Q: What does HISS give for NaFe2IO6 in R3?
A: The calculated E_g is 4.1 eV.

Task: estimate the r2SCAN result for CsYHgBr6 in P312 (at p = 3 GPa).
Answer: volume per atom 34 A^3/atom